DFT results

YInCu2O4 (R-3m), 2:2 superlattice
functional: r²SCAN
mean atomic volume: 14.6 Å³/atom

LaYO3 (P21/m)
functional: HSE12s
computed E_g: 5.70 eV